DFT results

HSE06 hybrid DFT run on Si diffusion step via Si(3+)–O–Si(3+) in Si(110)–SiO2 interface model B (across 1, with Si–O–Si angle 123°) finished: defect formation energy relative to the atom in c-Si = 4.89 eV, site energy difference (final site minus initial site) = -0.168 eV, energy barrier for the hop = 0.501 eV
PET-MAD (a learned potential) run on germanium hop along the Si¹⁺–O–Si⁴⁺ bridge in model D of the interface between silicon (110) and SiO2 (crossing path 8, Si–O–Si bond angle of 128°) finished: defect formation energy relative to the atom in c-Si = 2.87 eV, energy barrier for the hop = 1.51 eV